Computed values

Crystal & Space group & System & Functional & Remark & Result & experiment \\
\hline
(10$\bar{1}$0) actinium nitride surface & #186 & 14.7 Å film & PBEsol & - & E$_{vac}$ − E$_F$ 1.9 eV & - \\
orthorhombic chromium(II) iodide & - & sheet, 4 layers & LDA & doubtful & E$_{vac}$ − E$_F$ 4.3 eV & - \\
TiSnS4 & Imma & (110) surface, 7.5 Å film & HSE06 & - & E$_{vac}$ − E$_{VBM}$ 6.6 eV & - \\
ordered Cd$_{0.5}$Zn$_{0.5}$Te & #25 & Cl at the Te position (site 4 of 6), 16.7% Cl & PBE & - & lattice constant a 4.579 Å; lattice parameter b 4.624 Å; length of lattice vector c 18.47 Å; mean distance between the dopant and its 4 nearest neighbours 2.636 Å; relative change in volume per atom -0.563 % & - \\
O'3-sodium nickel oxide & #12 & N at the O position, 25% N & RPBE & - & near-Fermi-level density of states (DOS, window half-width ≈ 0.4 eV) 0.268 states/eV per atom; spin polarization near E$_F$ 89.00 %; net spin magnetisation per cell 0.997 μ_B; maximum local spin moment 0.765 μ_B & - \\
Ta2NbC3 & I4/mmm & - & PBE & - & near-Fermi-level density of states (DOS, window half-width ≈ 0.2 eV) 0.287 states/eV per atom; isotropic shear modulus μ (Hill approximation) 205.7 GPa; Hill Young's modulus E$_H$ 507.1 GPa; elastic tensor component C$_{11}$ 589.0 GPa; elastic tensor component C$_{12}$ 253.1 GPa; elastic tensor component C$_{13}$ 118.6 GPa & - \\
(110) half-Heusler TaFeSb surface & - & 6.3 Å film & SCAN & doubtful & E$_{vac}$ − E$_F$ 4.2 eV & - \\
ThFeB$_4$ & #65 & - & PBEsol & - & near-Fermi-level density of states (DOS, window half-width ≈ 0.4 eV) 0.385 states/eV per atom; spin polarization near E$_F$ -2.45 %; maximum local spin moment 0.342 μ_B & - \\
wurtzite MgS & P63mc & As substituting for S, 6.25% As & SCAN & - & net spin magnetisation per cell 1 μ_B; maximum local spin moment 0.331 μ_B & - \\
NbSSe & #186 & sheet, 4 layers & PBE+D3(BJ) & doubtful & E$_{vac}$ − E$_F$ 5.9 eV & - \\
lautite (CuAsS) & Pnma & (100) surface, 5.6 Å film & BLYP & - & calculated min. direct gap 0.366 eV & - \\
ordered Hf$_{0.5}$Ti$_{0.5}$NiSn & #31 & - & r2SCAN & - & incompressibility 137 GPa & - \\
YAl2Ge2 & P-3m1 & Bi substituting for Ge, 1 in 12 & PBE & - & near-Fermi-level density of states (DOS, window half-width ≈ 0.4 eV) 0.323 states/eV per atom & - \\
(010) FeNiB$_2$ surface & #11 & 6.0 Å film & LDA & doubtful & near-Fermi-level density of states (DOS, window half-width ≈ 0.2 eV) 0.491 states/eV per atom & - \\
(11$\bar{2}$0) ordered PbS$_{0.5}$Se$_{0.5}$ surface & #166 & 4.2 Å film & PET-MAD-S 1.6 (machine-learned potential) & - & surface formation energy 0.2 J/m2 & - \\
ordered In$_{0.5}$Ga$_{0.5}$Se & #156 & sheet, 4 layers & optB86b-vdW & doubtful & E$_{vac}$ − E$_{VBM}$ 5.7 eV & - \\
ordered CdSe$_{0.5}$Te$_{0.5}$ & #160 & neutral Te vacancy, 28-atom cell, from the pure elements & PET-OMat-S (machine-learned potential) & - & ΔE$_f$ 2.1 eV & - \\
(010) orthorhombic tungsten diphosphide surface & - & 16.8 Å film & PET-MAD-S 1.6 (machine-learned potential) & - & surface formation energy 1.3 J/m2 & - \\
ordered Hf$_{0.8}$Zr$_{0.2}$N & #12 & neutral H interstitial, 30-atom cell & r2SCAN & - & near-Fermi-level density of states (DOS, window half-width ≈ 0.4 eV) 0.277 states/eV per atom & - \\
CdHgTe2 & R3m & Al substituting for Hg, 1 in 7 & PBE & doubtful & substitution energy -0.3 eV & - \\
Li3PS2Se2 & P-421m & (100) surface, 15.4 Å film & PBE & - & calculated VBM–CBM gap 1.9 eV & - \\
(001) ST12 germanium surface & - & 5.3 Å film, hydrogen-capped & PBEsol & - & calculated min. direct gap 2.025 eV & - \\
hexagonal manganese arsenide & - & - & r2SCAN & - & near-Fermi-level density of states (DOS, window half-width ≈ 0.4 eV) 0.449 states/eV per atom; spin polarization near E$_F$ 4.58 %; maximum local spin moment 3.510 μ_B & ordered moment = 2.7 μB (NiAs type, powder, for Mn, 293 K, magnetic form factor extrapolated to zero scattering vector, neutron diffraction) \\
FeCo5 & P-6m2 & - & PBEsol & doubtful & near-Fermi-level density of states (DOS, window half-width ≈ 0.4 eV) 1.042 states/eV per atom; spin polarization near E$_F$ -45.82 % & - \\